DFT results

Compound & Space group & System & Theory & Remark & E_int of the pair (< 0 for attraction) [eV] \\
\hline
Ga2Al5SiP2Sb6 & Cm & middle pair & PBEsol & doubtful: the reference from which the result counts may be unsound & -0.046 \\
B24C5As & P1 & close pair & r2SCAN & doubtful: the reference from which the result counts may be unsound & 0.478 \\
Zr8ZnO9 & P1 & middle pair & HSE06 & doubtful: it includes the strain energy of another functional's geometry & -0.224 \\
Ta₉As₂Te₁₆ & P1 & pair in the middle configuration & rev-vdW-DF2 & doubtful: it includes the strain energy of another functional's geometry & 0.232 \\
Nb₈MoRh₇ & I4mm & pair in the middle configuration & PBEsol & doubtful & -0.347 \\
Hf₂ZrTiAsS₇ & P1 & far configuration & TM & doubtful: it includes the strain energy of another functional's geometry & -0.441 \\
La₃MnRu₅Sb₆ & P2 & far configuration & PET-OMat-S (machine-learned potential) & doubtful: the cell, or its vacuum, may be too small for this result & 0.291 \\
ReSi₅N₈ & P1 & near configuration & PET-OMat-S (machine-learned potential) & - & -1.557 \\
YMg₇C₈N₁₆ & C2/m & pair in the middle configuration & SevenNet-0 (machine-learned potential) & - & 0.247 \\
Ge₈Ru₂AsP₇ & P1 & pair in the middle configuration & HSE06 & doubtful: the reference from which the result counts may be unsound & 0.021 \\
Ga₁₀Al₆PSe₁₃S₂ & Pm & near configuration & r2SCAN+D3(BJ) & doubtful & -0.162 \\
Mg2Ag4Ga2OF13 & Pm & middle pair & PBE0 & doubtful: it includes the strain energy of another functional's geometry & -0.052 \\